According to DFT (r2SCAN), Pd migration by the vacancy mechanism in WSi2 (space group I4/mmm) (on W's site, paired with a vacancy of W) (remark: not checked against measurements; an upper bound; activation energies built on it missed their lab check) has a migration barrier (within the (001) plane) of 6.91 eV, a upper bound on the migration barrier (in all three dimensions) of 7.83 eV and a top of the highest hop in which the guest moves (above the lowest guest-vacancy pair) of 3.10 eV.
According to DFT-PBEsol, the band of the O-H stretch of OH bonded to Si (2 modes per cell) at the reacting site after the step O-SiMe3* + WF6 → O-WF5* + SiMe3F (earlier: SiMe3(NMe2) binds at O-H and loses NMe2 as HNMe2) on α-cristobalite SiO₂(101) slab bearing 4.9 single silanols (≡Si-OH) per square nanometer of surface (cell area 1.6 nm²) (remark: not checked against measurements; the product may have lower forms) has an infrared intensity (per cell, field normal to the surface) of 61 km/mol.